{"formula": "(11-20)-oriented hexagonal VMoN2 surface", "sg": "No. 187", "case": "6.9 Å film", "xc": "PBEsol", "density of states within about 0.2 eV of the Fermi energy [states/eV per atom]": 0.561}
{"formula": "(0001)-oriented C40 tantalum digermanide surface", "case": "9.0 Å film", "xc": "r2SCAN", "density of states within about 0.2 eV of the Fermi energy [states/eV per atom]": 0.784}
{"formula": "orthorhombic ZrAs2 (zirconium diarsenide)", "sg": "No. 62", "case": "(001) surface plane, 18.2 Å film", "xc": "PBE", "remark": "doubtful", "density of states within about 0.2 eV of the Fermi energy [states/eV per atom]": 0.095}
{"formula": "B2 NiMn", "xc": "vdW-DF-cx", "density of states within about 0.2 eV of the Fermi energy [states/eV per atom]": 0.768, "average vF [10⁵ m/s]": 3.485, "spin polarisation near the Fermi level [%]": -64.07, "maximum spin magnetic moment on a single atom [Bohr magnetons]": 3.399}